| formula | space group | method | remark | E_form [eV per atom] |
|---|---|---|---|---|
| Ta3ZnN | Cmcm | SevenNet-l3i5 (machine-learned potential) | - | -0.51 |
| TaSnTeS2Se | Cm | HSE06 hybrid DFT | doubtful: it includes the strain energy of another functional's geometry | -0.57 |